PBEsol ΔSCF on r2SCAN+rVV10 geometries gives an N atom (in C6H14NSi; bonded to 2 C and Si; accepting an H bond from O) of the adsorbed product of the step O-H* + SiMe3(NC4H8) → O-SiMe2(NC4H8)* + CH4 on amorphous SiO2 with 4.1 OH per nm² (coverage 0.69 per nm²) (remark: not checked against measurements; one small patch, and a learned potential made the glass; the surface is metastable, as it has a lower form; the product may have lower forms) a core-level N 1s binding-energy shift (relative to N bonded to 2 C and Si in gaseous SiMe3(NC4H8)) of 0.84 eV.